{"formula": "SrGeV2O8", "sg": "P-3", "case": "neutral vanadium-site vacancy, 36 atoms/cell", "xc": "DD-RSH-CAM", "computed largest gap near E_F [eV]": 4.324, "computed HOMO-LUMO gap [eV]": 4.324, "total magnetic moment per cell [μ_B]": 1, "max. atomic spin moment m_s [μ_B]": 0.771}
{"formula": "RhPdNiAl", "sg": "F-43m", "case": "Zn dopant on a Ni site, site fraction 1/8", "xc": "hybrid DFT (HSE06)", "remark": "doubtful: the run may have ended in a false, metastable or unconverged electronic or spin state", "DOS within ~0.4 eV of E_F [states/eV per atom]": 0.251, "spin polarization near the Fermi level [%]": -38.05, "total magnetic moment per cell [μ_B]": 7.646, "max. atomic spin moment m_s [μ_B]": 1.181}
{"formula": "Li4V4Os4Sn3Pb", "sg": "P-43m", "xc": "DFT (LDA)", "remark": "doubtful: it includes the strain energy of another functional's geometry", "mixing energy relative to LiVOsSn and LiVOsPb in the F-43m structure [meV/atom]": 0.099}
{"formula": "BeAg2SnSe4", "sg": "I-4", "xc": "SCAN+rVV10", "electron effective mass [m_e]": 0.11}
{"formula": "Hf2PtAu", "sg": "P21/m", "case": "(1 0 0) surface, film 10.2 angstroms in thickness", "xc": "DFT (r2SCAN)", "surface formation energy [J m-2]": 1.73}
{"formula": "RbNaO", "sg": "P4/nmm", "case": "(1 0 0) surface, film 10.1 angstroms in thickness", "xc": "DFT (r2SCAN)", "surface formation energy [J m-2]": 0.47}
{"formula": "MoNiSi", "sg": "Pnma", "case": "(100) surface, 6.0 Å film", "xc": "DFT (r2SCAN)", "average nearest-neighbour interatomic distance [Å]": 2.348, "separation of the film's two opposite outermost atomic planes [Å]": 5.646, "minimum distance between any two atoms [Å]": 2.213}
{"formula": "InGa2As3", "sg": "C2", "case": "(1 0 0) surface, film 18.4 angstroms in thickness", "xc": "DFT (r2SCAN)", "computed E_g (direct) [eV]": 0.963}
{"formula": "K3OBr", "sg": "Pm-3m", "case": "S dopant on an O site, 12.5% S-doped", "xc": "DFT (r2SCAN)", "computed largest gap near E_F [eV]": 1.367, "computed HOMO-LUMO gap [eV]": 1.367}
{"formula": "ζ-Nb2O5", "case": "Y dopant on a Nb site, site fraction 1/8", "xc": "MS-B86bl", "total magnetic moment per cell [μ_B]": 2, "max. atomic spin moment m_s [μ_B]": 0.581}
{"formula": "YAlCO", "sg": "P63mc", "xc": "DFT (LDA)", "computed largest gap near E_F [eV]": 1.252, "computed HOMO-LUMO gap [eV]": 1.252}
{"formula": "Y5RhAu4", "sg": "P4/mmm", "xc": "BLYP", "DOS within ~0.4 eV of E_F [states/eV per atom]": 0.686}
{"formula": "In2CuMnS4", "sg": "I-42m", "case": "Zn dopant on an In site, site fraction 1/8", "xc": "vdW-DF2", "max. atomic spin moment m_s [μ_B]": 4.324}
{"formula": "InSbSe", "sg": "Pm", "xc": "r2SCAN+rVV10", "average volume per atom [Å³/atom]": 33.4}
{"formula": "TaSn2", "sg": "P6222", "case": "(11-20) surface, film 8.9 angstroms in thickness", "xc": "hybrid DFT (HSE06)", "work function φ [eV]": 4.17}
{"formula": "ordered Cd0.6Hg0.4Se", "sg": "Cm", "case": "In dopant on a Cd site (site 2 of 2), site fraction 1/9", "xc": "hybrid DFT (HSE06)", "remark": "doubtful: it includes the strain energy of another functional's geometry", "substitutional energy [eV]": 0.71}